crystal & symmetry & case & functional & elastic strain energy [meV per atom] & shearing stress [GPa] \\
\hline
ordered Sn0.25Si0.75O2 & Cmmm & +2.25% shear deformation between [010] and [001] & rigid-ion Morse (force field) & 0.086 & 1.018 \\